First-principles data

CaNiAs2 (Cmcm) by r²SCAN -> CIE 1976 lightness 73, colour parameter a* 3, CIELAB b* 7, colour coordinate C* (CIELAB) 7
Ga₂Ir₇La₃ (No. 166) by r²SCAN -> CIE 1976 lightness 83, colour parameter a* 0.00, CIELAB b* 5, colour coordinate C* (CIELAB) 5
ScLa₃Se₄ (No. 65) by r2SCAN+rVV10 -> CIE 1976 lightness 56, colour parameter a* 13, CIELAB b* 20, colour coordinate C* (CIELAB) 23
Nb2V3Si (P63/mmc) by r²SCAN -> CIE 1976 lightness 81, colour parameter a* 3, CIELAB b* 2, colour coordinate C* (CIELAB) 3
TiTeSe (P3m1) by r2SCAN+rVV10 -> CIE 1976 lightness 66, colour parameter a* -2, CIELAB b* 3, colour coordinate C* (CIELAB) 4
Sc₂Fe₂O₇ (No. 227) by r2SCAN+U -> CIE 1976 lightness 50, colour parameter a* 4, CIELAB b* -12, colour coordinate C* (CIELAB) 12
VCrCoGa (F-43m) by r²SCAN -> CIE 1976 lightness 80, colour parameter a* -1, CIELAB b* -4, colour coordinate C* (CIELAB) 4
ZnNb₅B₂ (No. 140) by r²SCAN -> CIE 1976 lightness 78, colour parameter a* 2, CIELAB b* 0.00, colour coordinate C* (CIELAB) 2
LaRhAs (I41md) by r²SCAN -> CIE 1976 lightness 76, colour parameter a* 2, CIELAB b* 9, colour coordinate C* (CIELAB) 10
Zn₃La₂Si₆ (No. 63) by r²SCAN -> CIE 1976 lightness 78, colour parameter a* 1, CIELAB b* -4, colour coordinate C* (CIELAB) 4
InSrBa (No. 62) by r²SCAN -> CIE 1976 lightness 77, colour parameter a* 0.00, CIELAB b* 12, colour coordinate C* (CIELAB) 12
Zn₂Au₄Cu₅ (No. 10) by r²SCAN -> CIE 1976 lightness 84, colour parameter a* 6, CIELAB b* 8, colour coordinate C* (CIELAB) 10